Computed values

Formula, System, Method, Remark, Electric quadrupole coupling constant C_Q of the O-17 nucleus [MHz]
amorphous InGaZnO4 of low density (4.75 g/cm³), "O atom (bonded to 1 In, 1 Ga and 1 Zn; 3.08 Å from the defect) at an O vacancy (charge 0; the missing O was bonded to 2 In and 1 Zn; nearest metals In at 2.1 Å, In at 2.2 Å, Zn at 2.5 Å, Zn at 2.8 Å and Zn at 3.6 Å)", HSE06 on r2SCAN geometries, such values missed their lab check; a learned potential made the glass, 5.79